{"compound": "rhombohedral MgZnO2", "space_group": "R3m", "method": "DFT-PBE", "cell length a [angstrom]": 3.268, "unit cell dimension c [angstrom]": 31.91}
{"compound": "orthorhombic CdHg4Se4Te", "space_group": "Imm2", "system": "Zn_Hg center (site 4 of 4), substitution level 1/12", "method": "DFT-PBE", "cell length a [angstrom]": 4.454, "unit-cell parameter b [angstrom]": 4.459, "unit cell dimension c [angstrom]": 31.36, "mean distance between the dopant and its 4 nearest neighbours [angstrom]": 2.517, "relative change in volume per atom [%]": -1.731}
{"compound": "monoclinic Si8C7Ge", "space_group": "Pm", "system": "P_Si center (site 8 of 8), 12.5% P-doped", "method": "DFT-PBE", "cell length a [angstrom]": 7.581, "unit-cell parameter b [angstrom]": 3.200, "unit cell dimension c [angstrom]": 7.601, "mean distance between the dopant and its 3 nearest neighbours [angstrom]": 1.880, "relative change in volume per atom [%]": -0.276}
{"compound": "tetragonal Zr2GeSiO8", "space_group": "I-4", "method": "DFT-PBEsol", "cell length a [angstrom]": 4.802, "unit cell dimension c [angstrom]": 10.51, "density ρ [g/cm³]": 5.636, "mean NN distance [angstrom]": 1.789, "mean Zr–neighbor distance (8 nearest neighbors) [angstrom]": 2.199}
{"compound": "PdNiSi", "space_group": "P-62m", "method": "DFT-PBEsol", "cell length a [angstrom]": 6.093, "unit cell dimension c [angstrom]": 3.445, "density ρ [g/cm³]": 8.689, "mean NN distance [angstrom]": 2.355, "shortest nearest-neighbor distance [angstrom]": 2.313}
{"compound": "tetragonal yttrium phosphate", "system": "N_O center, substitution level 1/24", "method": "DFT-r2SCAN", "cell length a [angstrom]": 6.921, "unit cell dimension c [angstrom]": 6.036, "average distance from the impurity site to its closest neighbour [angstrom]": 1.625, "relative change in volume per atom [%]": 0.673}
{"compound": "orthorhombic SnSi2C3", "space_group": "Imm2", "system": "B_C center (4-fold site), substitution level 1/15", "method": "DFT-PBE", "cell length a [angstrom]": 3.217, "unit-cell parameter b [angstrom]": 9.854, "unit cell dimension c [angstrom]": 4.666, "mean distance between the dopant and its 2 nearest neighbours [angstrom]": 1.945, "relative change in volume per atom [%]": 1.138}
{"compound": "rock-salt titanium nitride", "space_group": "Fm-3m", "system": "Mn_Ti center, substitution level 1/16", "method": "DFT-PBE", "remark": "doubtful: a missing or small moment may come from starting with too little spin, or none", "cell length a [angstrom]": 4.236, "mean distance between the dopant and its 6 nearest neighbours [angstrom]": 2.106, "relative change in volume per atom [%]": -0.895}
{"compound": "AgSe", "system": "(110)-oriented slab, thickness ≈ 10 Å", "method": "DFT-PBE", "cell length a [angstrom]": 4.218, "unit-cell parameter b [angstrom]": 5.965, "mean NN distance [angstrom]": 2.542, "thickness excluding van der Waals radii [angstrom]": 8.848}
{"compound": "rhombohedral perovskite cesium germanium iodide", "system": "S_I center, 4.76% S-doped", "method": "DFT-r2SCAN", "cell length a [angstrom]": 8.439, "unit cell dimension c [angstrom]": 10.49, "mean distance between the dopant and its 2 nearest neighbours [angstrom]": 2.298, "relative change in volume per atom [%]": -4.913}
{"compound": "layered LiTiO2", "space_group": "R-3m", "system": "Bi substituting for Ti, 14.3% Bi", "method": "DFT-PBEsol", "cell length a [angstrom]": 2.984, "unit cell dimension c [angstrom]": 14.83, "mean distance between the dopant and its 6 nearest neighbours [angstrom]": 2.283, "relative change in volume per atom [%]": 7.619}
{"compound": "orthorhombic PtPdSi2", "space_group": "Pmn2_1", "system": "Co_Pd center, 25% Co-doped", "method": "DFT-r2SCAN", "cell length a [angstrom]": 3.527, "unit-cell parameter b [angstrom]": 5.510, "unit cell dimension c [angstrom]": 5.976, "mean distance between the dopant and its 10 nearest neighbours [angstrom]": 2.580, "relative change in volume per atom [%]": -2.893}
{"compound": "trigonal SnSSe", "space_group": "P-3m1", "method": "PBE+D3(BJ)", "cell length a [angstrom]": 3.754, "unit cell dimension c [angstrom]": 11.81, "lab value": "a = 3.723 Å (CdI2 type (C6))"}
{"compound": "laitakarite (Bi4Se3)", "method": "PBE+D3(BJ)", "cell length a [angstrom]": 4.282, "unit cell dimension c [angstrom]": 39.41, "lab value": "a = 4.27, c = 39.9 Å (single crystal)"}
{"compound": "hexagonal lithium nitride", "space_group": "P6/mmm", "method": "DFT-PBEsol", "cell length a [angstrom]": 3.610, "unit cell dimension c [angstrom]": 3.849, "density ρ [g/cm³]": 1.332, "mean NN distance [angstrom]": 2.004, "mean N–neighbor distance (8 nearest neighbors) [angstrom]": 2.044, "lab value": "a = 3.658 Å (hexagonal), density = 1.3 g/cm³"}
{"compound": "rhombohedral Hf4TiC5", "space_group": "R-3m", "system": "B_C center (site 3 of 3), 5% B-doped", "method": "DFT-r2SCAN", "cell length a [angstrom]": 3.252, "unit cell dimension c [angstrom]": 39.64, "mean distance between the dopant and its 6 nearest neighbours [angstrom]": 2.313, "relative change in volume per atom [%]": 0.518}